First-principles data

According to r2SCAN, V2RuAu (space group I4/mmm, #139) has a maximum atomic magnetic moment μ_max of 0.68 μB, a magnetic polarization J of 0.00 T, a magnitude of the spin polarization at the Fermi level of 0.00 % and a magnetic energy difference ΔE = E_other − E_FM (lowest-energy other order) of -12.4 meV per magnetic atom.
According to r2SCAN+rVV10, CuNi4Se5 (space group C2/c, #15) has a maximum atomic magnetic moment μ_max of 1.07 μB, a magnetic polarization J of 0.00 T and a magnitude of the spin polarization at the Fermi level of 0.00 %.
According to r2SCAN, HfV6Rh (space group P1) has a maximum atomic magnetic moment μ_max of 0.98 μB, a magnetic polarization J of 0.01 T and a magnitude of the spin polarization at the Fermi level of 0.00 %.
At the r2SCAN level, Zr3Ti2Mn3 (space group P63/mmc, #194) shows a maximum atomic magnetic moment μ_max of 3.32 μB, a magnetic polarization J of 0.41 T and a magnitude of the spin polarization at the Fermi level of 13 %.
At the r2SCAN level, HfMoCo5Zn2Sn (space group C2/m, #12) shows a maximum atomic magnetic moment μ_max of 1.33 μB, a magnetic polarization J of 0.00 T, a magnitude of the spin polarization at the Fermi level of 0.00 % and a magnetic energy difference ΔE = E_other − E_FM (lowest-energy other order) of -31.6 meV per magnetic atom.
According to r2SCAN, BaTa5Ni3 (space group C2/m, #12) (remark: the magnetic order is undecided) has a maximum atomic magnetic moment μ_max of 0.14 μB, a magnetic polarization J of 0.00 T and a magnitude of the spin polarization at the Fermi level of 2 %.
At the r2SCAN+U+rVV10 level, NiSn2O5 (space group P-1, #2) shows a maximum atomic magnetic moment μ_max of 1.70 μB, a magnetic polarization J of 0.00 T and a magnetic energy difference ΔE = E_other − E_FM (lowest-energy other order) of -2 meV per magnetic atom.
According to r2SCAN, Ba2La2NbAs5 (space group I4/mmm, #139) has a maximum atomic magnetic moment μ_max of 0.27 μB, a magnetic polarization J of 0.00 T, a magnitude of the spin polarization at the Fermi level of 0.00 % and a magnetic energy difference ΔE = E_other − E_FM (lowest-energy other order) of -6 meV per magnetic atom.
According to r2SCAN+U, ScTi3O6 (space group Cmmm, #65) has a maximum atomic magnetic moment μ_max of 0.65 μB and a magnetic polarization J of 0.00 T.
At the r2SCAN level, Bi4IrO9 (space group R3, #146) (remark: the magnetic order is undecided) shows a maximum atomic magnetic moment μ_max of 1.00 μB and a magnetic polarization J of 0.00 T.
According to r2SCAN, Mg5TiO6 (space group P-3m1, #164) has a maximum atomic magnetic moment μ_max of 1.03 μB, a magnetic polarization J of 0.00 T and a magnetic energy difference ΔE = E_other − E_FM (lowest-energy other order) of -91 meV per magnetic atom.
According to r2SCAN+U, Fr2NiFeO4 (space group P21/m, #11) has a maximum atomic magnetic moment μ_max of 3.61 μB, a magnetic polarization J of 0.00 T and a magnetic energy difference ΔE = E_other − E_FM (lowest-energy other order) of -379 meV per magnetic atom.
At the r2SCAN+rVV10 level, Bi14Fe12MoO42 (space group C2, #5) shows a maximum atomic magnetic moment μ_max of 3.80 μB, a magnetic polarization J of 0.00 T and a magnetic energy difference ΔE = E_other − E_FM (lowest-energy other order) of -223 meV per magnetic atom.
At the r2SCAN+U level, NiFe2O4 (space group C2/m, #12) shows a maximum atomic magnetic moment μ_max of 3.95 μB, a magnetic polarization J of 0.00 T and a magnetic energy difference ΔE = E_other − E_FM (lowest-energy other order) of -194 meV per magnetic atom. In experiments on NiFe2O4 (inverse spinel, Fd-3m), the ordered moment is 4.73 μB (for Fe, octahedral B site, neutron diffraction). In experiments on NiFe2O4 (spinel, Fd-3m), the saturation magnetisation is 0.34 T (saturation).
At the HSE06 level, Mn2GaAl(AsO4)4 (space group C2, #5) (remark: the magnetic order is undecided) shows a maximum atomic magnetic moment μ_max of 3.25 μB and a magnetic polarization J of 0.25 T.
According to r2SCAN+U, orthorhombic CaVO3 has a maximum atomic magnetic moment μ_max of 0.75 μB, a magnetic polarization J of 0.00 T and a magnetic energy difference ΔE = E_other − E_FM (lowest-energy other order) of -35 meV per magnetic atom.